DFT results

When hexagonal CaPt5 in P6/mmm, No. 191 (monocrystalline, zero surface specularity, mean over crystallographic orientations) is calculated with RPBE + a Boltzmann size-effect model (remark: not checked against measurements; its bulk resistivity comes from a calculation that missed its lab check), the thin-film resistivity at 295 K (5 nm thick) is 32.6 μΩ cm, the thin-film resistivity at 295 K (10 nm thick) is 26.1 μΩ cm, the thin-film resistivity at 295 K (20 nm thick) is 22.7 μΩ cm and the thin-film resistivity at 295 K (50 nm thick) is 20.8 μΩ cm.
When the band of the torsion of OH bonded to Hf (one mode per cell) at the reacting site before the step Hf-O-H* + SiCl4 → Hf-O-SiCl3* + HCl (earlier: HfCl4 binds at O-H and loses Cl as HCl, then H2O replaces the grafted group's Cl with OH, releasing HCl (three times)) on α-cristobalite SiO2(101) surface with 4.9 single silanol groups per nm² (computational cell 1.6 nm² in area) is calculated with r2SCAN+rVV10 (remark: not checked against measurements; less sure, as it couples to atoms that were held), the infrared intensity (per cell, field normal to the surface) is 24 km/mol.